Simulation summary

According to Stillinger-Weber (force field), Cd4Se2TeS in Pm has a Cd2SeTe–Cd2SeS mixing energy (R3m endmembers as reference) of 10.36 meV atom⁻¹.
According to GGA-PBE, ferroelectric lithium niobate(11-20) surface in R3c, rhombohedral (film 7.7 angstroms in thickness) (remark: doubtful: it includes the strain energy of another functional's geometry) has a surface formation energy of 1.05 J m⁻².